DFT results

Ba2Ag2AsBi (P-6m2, no. 187); DFT (PBEsol); C33 52.75 GPa; C44 25.15 GPa; Poisson's ratio (Hill) 0.252; v_L (polycrystal) 3.325 km s⁻¹; transverse elastic wave velocity in the polycrystal 1.914 km s⁻¹; Debye temperature from elastic constants 205.0 K
Sn3Ge5 (Cm), +1% biaxial strain in the (001) plane; HSE06 hybrid DFT; electronic DOS in a window of about ±0.2 eV centered on the Fermi energy 0.026 states/eV per atom; strain-induced change in total energy 1.964 meV/atom; average in-plane normal stress (+ tensile, − compressive) 1.140 GPa
InHCl (I4/mmm, no. 139), at p = 2 GPa; DFT (PBEsol); softest optical mode frequency at q = 0 (negative if unstable) 35.77 cm⁻¹
Sc3In3GaN7 (R3m, no. 160), +1% equibiaxial strain in (0001), other strain components zero; HSE03; computed E_g^dir 1.848 eV
Sc2HfCu (P4/mmm, no. 123); DFT-LDA; formation enthalpy -0.12 eV atom⁻¹
Ba2NiCu (R3m, no. 160), in the unit cell of Ba2PtCu; r2SCAN meta-GGA; ρ(300 K) 42.9 μΩ cm
Au2B (P6_3/mmc, no. 194); MS-B86bl; formation enthalpy 0.44 eV atom⁻¹
Al4N3P (Cm, no. 8), shear strain of +2.25% between the [010] and [100] directions; HSE06 hybrid DFT; computed bandgap energy 1.20 eV